Computed values

Compound & Space group & Functional & Remark & Result \\
\hline
Au3NbSe3Te & R3m & GGA-PBEsol & doubtful & mean electronic relative permittivity 9.568; long-wavelength refractive index (mean over directions) 3.093 \\
MgIn$_{2}$SnO$_{6}$ & R3 & r2SCAN+D3(BJ) & - & mean electronic relative permittivity 4.016; long-wavelength refractive index (mean over directions) 2.004; birefringence (extraordinary less ordinary index) -0.050 \\
Cs2KInBrCl3 & Pm & GGA-PBEsol & - & mean electronic relative permittivity 3.046; long-wavelength refractive index (mean over directions) 1.745 \\
RbLi2Sb & Fm-3m & AK13 & - & mean electronic relative permittivity 6.500; long-wavelength refractive index (mean over directions) 2.550; birefringence (extraordinary less ordinary index) 0.000 \\